ZrAl₃(101) slab [I4/mmm], outer planes as cut: Al/Al/Al/Al at depths of 0.0/0.5/1.0/1.5 Å, number 1 by rising energy of 2 such terminations, which differ deeper down, axes: 4.0 × 4.0 × 17.3 Å
functional: RPBE//rev-vdW-DF2
remark: not checked against measurements
surface energy σ (at mid-range chemical potentials): 1.47 J/m2

oxygen vacancy near the a-Al₂O₃/a-InGaZnO₄ interface, at a depth of 5.1 Å in amorphous Al₂O₃ from interface 2
functional: r2SCAN
remark: one site in one model; one charge is only metastable; includes a wider rearrangement of the stack; a lower structure may be missing; the same calculation in HSE06 missed its lab check
(+2/+1) charge transition level above the a-InGaZnO₄ VBM: 4.04 eV
(+2/0) charge transition level above the a-InGaZnO₄ VBM: 3.17 eV